Simulation summary

| Compound | Symmetry | Case | Method | Remark | Result |
|---|---|---|---|---|---|
| rutile GeO2 | P42/mnm | C on Ge's site | DD-RSH-CAM | - | emission linewidth at room temperature for electron capture by the +1 charge state 0.81 eV |
| Si2ON2 | Cmc2_1 | interstitial Au (Au_i) | HSE | a lower state may be missing; the carriers may be the host's own; this method missed its lab check on levels | emission bandwidth at room temperature for hole capture by a center of charge 0 0.70 eV |
| wurtzite BeO | - | As on the Be site (As_Be) | HSE | - | emission bandwidth at room temperature for hole capture by a center of charge 0 0.90 eV |
| ordered Hf0.5Zr0.5O2 | Cmmm | W on the Zr site (W_Zr) | DD-RSH-CAM | - | emission bandwidth at room temperature for hole capture by a center of charge +1 0.79 eV |
| C | Fd-3m | substitutional W impurity (W_C) | DD-RSH-CAM | - | emission linewidth at room temperature for electron capture by the +1 charge state 0.33 eV |
| GaAl7N8 | Cm | Zr on Ga's site, an ordered alloy | HSE | a lower state may be missing; this method missed its lab check on levels | emission bandwidth at room temperature for hole capture by a center of charge 0 0.62 eV |
| rutile SnO2 | P4_2/mnm | Ir on the Sn site (Ir_Sn) | DD-RSH-CAM | - | emission bandwidth at room temperature for hole capture by a center of charge 0 0.59 eV |
| GaN | - | Ca on the Ga site (Ca_Ga) | HSE | a charge may not be stable; a lower state may be missing; not checked against measurements | emission linewidth at room temperature for electron capture by the 0 charge state 0.46 eV |
| α-Si3N4 | - | interstitial As (As_i) | DD-RSH-CAM | a lower state may be missing; this method missed its lab check on levels | emission linewidth at room temperature for electron capture by the +1 charge state 0.80 eV |
| h-BN | P6_3/mmc | interstitial P (P_i) | HSE | a lower state may be missing; this method missed its lab check on levels | emission bandwidth at room temperature for hole capture by a center of charge -1 0.64 eV |
| rutile (TiO2) | - | Ta on the Ti site (Ta_Ti) | HSE | this method missed its lab check on levels | emission bandwidth at room temperature for hole capture by a center of charge 0 0.63 eV |
| AlN | - | interstitial O (O_i) | HSE | a lower state may be missing; this method missed its lab check on levels | emission linewidth at room temperature for electron capture by the +1 charge state 0.81 eV |